With DFT (LDA), we obtain for polar orthorhombic (Pca21) ZrO2 with Sc on 3.12% of the cation sites and V on 3.12% of the cation sites (stress-free, one quasi-random Zr30ScVO64 cell, uniform polarization reversal with oxygen crossing the cation planes, through Pbcm) (remark: the same calculation in r2SCAN+rVV10 missed its lab check; real films switch at far lower fields) a forward intrinsic coercive field (maximum-slope estimate from the switching path) of 13.3 MV/cm and an intrinsic Ec from the steepest slope of the path (backward) of 13.4 MV/cm.
Calculations on an unsupported 6-cation-layer ZrO2 (010) slab cleaved from the centrosymmetric orthorhombic Pbcn phase (indexed on a 5.0 × 5.6 × 5.2 Å cell, with 2 H2O taken up on each face per 26 Å² cell) with r2SCAN+rVV10 (remark: this method missed its lab check; the Pbcn crystal isn't quite a minimum; it may have no barrier to the lower form; only metastable) yield an E_surf (mean of both faces, relative to the crystal and free H2O at 0 K) of -0.03 J/m^2.
With DFT-PBEsol, we obtain for the band of the bend of CH bonded to two C (the 3rd highest in wavenumber of 9 such; 2 modes per cell) at the reacting site after the step O-H* + SiPh(OMe)3 → O-SiPh(OMe)2* + MeOH on hydroxylated α-Al2O3(0001), with 15.3 bridging OH per nm² (1.4 nm² cell) (remark: not checked against measurements; the product may have lower forms) a surface-normal component of the infrared intensity per cell of 11 km/mol.
Calculations on Zr in place of Al at the 180° domain wall on (21-30) in wurtzite AlN (an IDB* with a kink every 2½ cells, whose step moves those kinks, charge +1, one defect per 123 Å² of wall) with r2SCAN+rVV10 (remark: not checked against measurements; uncorrected for its images' field, which can attract the wall) yield an Eb to the domain wall (positive if attractive) of 0.066 eV and an abs(ΔE) between the two domains of 0.000 eV.
With ωB97M-V/SMD//B3LYP-D4, we obtain for the second transition state in the aqueous cleavage of the Si-O bond of Si(OH)3-OC2H5 (a cluster model of deposited SiO2) by HF (3 further explicit waters, etchant at 1 mol/L, associative path; at this point: 2 H transfers) a Si-O Wiberg bond order (bond to the leaving group) of 0.53, a q_IAO(central Si) of 1.90 e and an IAO-derived partial atomic charge on the O being displaced of -0.72 e.
Calculations on the reaction Ru(Cp)* → Ru(cyclo[CCHCHCHCH])* + H* on Al/Ru-terminated RuAl(110) with harmonic transition-state theory on r2SCAN+rVV10//rev-vdW-DF2 (remark: the same calculation in rev-vdW-DF2 missed its lab check on barriers; the slab's lower magnetic state isn't used) yield a log10 k_fwd (s⁻¹) at 200 °C of 3.6, a log10 k_fwd (s⁻¹) at 300 °C of 5.1 and a log10 k_fwd (s⁻¹) at 400 °C of 6.2.
Calculations on SiHCl3 adsorbed on 4H-SiC(0001), with one H on each top Si atom (coverage 1.02 per nm², intact) with rev-vdW-DF2//r2SCAN+rVV10 (remark: not checked against measurements) yield an adsorption energy, defined as E(adsorbate/surface) − E(surface) − E(free adsorbate) of -0.27 eV.
With DFT-r2SCAN, we obtain for Co substituting for Al at the coincidence interface of RuAl(110) with O-terminated α-quartz SiO2(0001) (one solute atom per 1.26 nm², matched at 10:6 surface cells, rotated by 0°, SiO2 strained by 1.1% and -1%) (remark: not checked against measurements; an idealized interface, with no sites tried inside the SiO2; the partner has distorted; the host has moments that may be an artifact; the interface was relaxed in a higher electronic state) a solute segregation energy to the energetically preferred site from a substitutional site in bulk RuAl (negative if bound) of -0.22 eV.